[DFT (r2SCAN)] hexagonal AuRhO2 (space group P63/mmc): volume = 12.7 Å^3/atom
[rVV10] trigonal TiPtS3Se (space group P3m1): ΔE_f = -0.89 eV per atom
[DFT (PBEsol)] orthorhombic TaW5 (space group Cmmm), -1.2% uniaxial strain along [001]: calculated E_g = 0.00 eV
[DFT (r2SCAN)] rhombohedral KSrP (space group R-3m): volume = 34.4 Å^3/atom
[DFT (LDA)] orthorhombic Sr2MnO3 (space group Immm): average DOS within approximately ±0.2 eV of the Fermi level = 0.197 states/eV per atom, spin polarization P close to the Fermi level = -28.07 %, max. atomic spin moment m_s = 3.086 Bohr magnetons
[OFR2] orthorhombic WMoGe2Si2 (space group Amm2): average DOS within approximately ±0.2 eV of the Fermi level = 0.118 states/eV per atom
[DFT (PBEsol)] trigonal CaAg2S2 (space group P-3m1): ΔE_f = -0.90 eV per atom
[PBEsol+U] BaMgOPo (space group P63mc): effective mass of electrons = 0.17 m_e